DFT results

1. monoclinic Pd₅Se [C2/m]: GGA-PBEsol elastic Debye temperature 266.2 K